Simulation summary

compound & space group & theory & result \\
\hline
monoclinic Ba₅C₂CuO₂ & Cm & r²SCAN & energy of formation -1.11 eV/atom \\
Ag7Mg7Fe3AlO3F27 & P3 & r²SCAN+U & volume 12.1 Å³/atom \\
Li2PtS3 & C2/m & r²SCANh & theoretical least direct gap 2.31 eV; density 5.15 g/cm³ \\
cubic AlRe₃(110) & Pm3̄n & PBEsol & work function 4.58 eV \\
monoclinic MoO₄Zr & P2₁/c & r²SCAN & energy of formation -2.89 eV/atom \\
tetragonal AlCo₆Zn & P4/mmm & r²SCAN & volume 11.3 Å³/atom \\
hexagonal ordered CoGa₀.₅Al₀.₅ & P6̄m2 & r²SCAN & net moment 0.00 μB/atom \\
CuGaAlPN4 & I-4 & HSE06 & theoretical least direct gap 3.88 eV; theoretical band gap with spin-orbit coupling 2.98 eV \\
orthorhombic Ca₃Cu₁₀N₆ & Cmmm & the learned potential PET-MAD, at its own relaxed structure and not DFT's & volume in a learned potential, at its own relaxed structure 12.62 Å³ per atom; formation energy in a learned potential, at its own relaxed structures -0.114 eV per atom; energy above rivals in a learned potential, at its own relaxed structures 198 meV per atom \\
YAu3S3 & Fddd & r²SCAN+rVV10 & energy of formation -0.84 eV/atom \\
orthorhombic AlB₄CrNiTcV₂ & Pmm2 & r²SCAN & bulk modulus 256 GPa \\
tetragonal Co₂Fe₃Si₂ & P4̄m2 & r²SCAN & density 6.95 g/cm³; energy above competing phases 138 meV/atom; cohesive energy 4.90 eV/atom; states at Fermi level 0.36 per eV per atom \\
hexagonal Ba₃MgTe₄ & P6₃/mmc & r²SCAN & energy of formation -1.73 eV/atom \\
monoclinic MgN₅Nb₂Sc & P2/m & r²SCAN & volume 12.9 Å³/atom \\
monoclinic La₆O₁₀ & C2/m & r²SCAN & density 5.91 g/cm³; energy above competing phases 70 meV/atom; cohesive energy 6.66 eV/atom \\
α-LiNOSi & - & r²SCAN & volume 9.8 Å³/atom \\
orthorhombic Ag₂O₃ & Fdd2 & HSE06 & theoretical band gap 1.75 eV \\
triclinic Ag₂Se₅Ta₂ & P1 & r²SCAN+rVV10 & volume 22.6 Å³/atom \\
orthorhombic ordered Hg₀.₄Cd₀.₆Se & Imm2 & r²SCAN+rVV10 & density 6.57 g/cm³; energy above competing phases 14 meV/atom; cohesive energy 2.42 eV/atom \\
trigonal Ag₆CoSn & P3 & r²SCAN & largest atomic moment 2.03 μB; size of the spin polarisation at Fermi level 19 % \\
tetragonal KLiS & P4/nmm & r²SCAN+rVV10 & energy of formation -1.44 eV/atom \\
orthorhombic Mg₃O₅Ti & Pbam & r²SCAN & theoretical least direct gap 2.46 eV \\
monoclinic PtSc₄Si₄(114) & C2/m & r²SCAN & work function 4.16 eV \\
tetragonal CMo₄Ta & P4/nmm & r²SCAN & volume 14.2 Å³/atom \\